DFT (r2SCAN) run on Ta2NbIr (Fm-3m, No. 225), 193Ir Mössbauer parameters finished: isomer shift against Ir metal (Ir) = 1.20 mm/s, quadrupole splitting (Ir) = 0.00 mm/s
DFT (r2SCAN) run on NiIrSi2 (Pmm2, No. 25), 193Ir Mössbauer parameters finished: isomer shift against Ir metal (Ir) = -0.23 mm/s
DFT (r2SCAN) run on SrIrCu2 (R-3m, No. 166), 193Ir Mössbauer parameters finished: isomer shift against Ir metal (Ir) = 0.73 mm/s
DFT (r2SCAN) run on MgIr2Sn (P4/mmm), 193Ir Mössbauer spectrum finished: isomer shift against Ir metal (Ir) = -0.90 mm/s
DFT (r2SCAN) run on Ca3IrN3 (P63/m, No. 176), 193Ir Mössbauer parameters finished: isomer shift against Ir metal (Ir) = 1.79 mm/s
DFT (r2SCAN) run on NaMgIrH6 (P-43m, No. 215), 193Ir Mössbauer parameters finished: isomer shift against Ir metal (Ir) = 0.61 mm/s
DFT (r2SCAN) run on ScZrRhIr (F-43m, No. 216), 193Ir Mössbauer parameters finished: isomer shift against Ir metal (Ir) = 1.91 mm/s, quadrupole splitting (Ir) = 0.00 mm/s
DFT (r2SCAN) run on Y3Ir2PdAl3 (P-62m, No. 189), 193Ir Mössbauer parameters finished: isomer shift against Ir metal (Ir) = 1.90 mm/s
DFT (r2SCAN) run on K2NaIrF6 (I4/m, No. 87), 193Ir Mössbauer parameters finished: isomer shift against Ir metal (Ir) = -3.04 mm/s
DFT (r2SCAN) run on Sc4RhIr2Ga (R-3m, No. 166), 193Ir Mössbauer parameters finished: isomer shift against Ir metal (Ir) = 1.63 mm/s
DFT (r2SCAN) run on ScIr2Si2 (I4/mmm, No. 139), 193Ir Mössbauer parameters finished: isomer shift against Ir metal (Ir) = -0.03 mm/s
DFT (r2SCAN) run on La4Ir2Ge (I-42d, No. 122), 193Ir Mössbauer parameters finished: isomer shift against Ir metal (Ir) = 3.01 mm/s
DFT (r2SCAN) run on IrAsSe (P213, No. 198), 193Ir Mössbauer parameters finished: isomer shift against Ir metal (Ir) = -0.46 mm/s
r²SCAN+rVV10 run on IrSCl (P3m1, No. 156), 193Ir Mössbauer parameters finished: isomer shift against Ir metal (Ir) = -0.80 mm/s
DFT (r2SCAN) run on La8IrZn2 (C2/m, No. 12), 193Ir Mössbauer parameters finished: isomer shift against Ir metal (Ir) = 2.45 mm/s
DFT (r2SCAN) run on Zr4IrPd (P4/mcc, No. 124), 193Ir Mössbauer parameters finished: isomer shift against Ir metal (Ir) = 2.38 mm/s
DFT (r2SCAN) run on BaIr2BP (I4mm), 193Ir Mössbauer spectrum finished: isomer shift against Ir metal (Ir) = -0.11 mm/s
DFT (r2SCAN) run on ReIr (P-6m2, No. 187), 193Ir Mössbauer parameters finished: isomer shift against Ir metal (Ir) = 0.39 mm/s
DFT (r2SCAN) run on La8IrPd2 (C2/m), 193Ir Mössbauer spectrum finished: isomer shift against Ir metal (Ir) = 3.79 mm/s
DFT (r2SCAN) run on Ta6MoIr (I4/mmm, No. 139), 193Ir Mössbauer parameters finished: isomer shift against Ir metal (Ir) = 1.22 mm/s
DFT (r2SCAN) run on CaNbIr (P4/nmm, No. 129), 193Ir Mössbauer parameters finished: isomer shift against Ir metal (Ir) = 2.80 mm/s
DFT (r2SCAN) run on Ti2VIr (Ama2, No. 40), 193Ir Mössbauer parameters finished: isomer shift against Ir metal (Ir) = 2.14 mm/s
DFT (r2SCAN) run on La2IrGe3 (Fmmm), 193Ir Mössbauer spectrum finished: isomer shift against Ir metal (Ir) = 0.29 mm/s
DFT (r2SCAN) run on Nb6IrGa (Pm-3, No. 200), 193Ir Mössbauer parameters finished: isomer shift against Ir metal (Ir) = 1.75 mm/s, quadrupole splitting (Ir) = 0.00 mm/s